DFT results

| crystal | system | theory | remark | result |
|---|---|---|---|---|
| Ti monomer on Ir(110) | - | RPBE | the same calculation in r2SCAN+rVV10 missed its lab check on barriers | lowest-barrier direction's hop activation energy 0.382 eV; adatom migration barrier for hopping in the second most favourable direction 1.270 eV; exchange-mechanism migration barrier of the adatom at the surface 0.769 eV |
| α-quartz SiO2(10-10) with 7.6 vicinal silanols per nm² | reaction O-H* + SiH3(NiPr2) → O-SiH3* + HNiPr2 (first ligand exchange), 1.31 nm² cell | RPBE//r2SCAN+rVV10 | r2SCAN+rVV10 missed its lab check on barriers | kinetic barrier, largest minimum-to-TS energy rise 0.28 eV; transition state energy with respect to the isolated reactants 0.74 eV; activation energy of the reverse step, largest rise from a minimum to a saddle 0.83 eV; E_a,overall incl. desorption (largest energy increase from any state to a later one) 0.74 eV |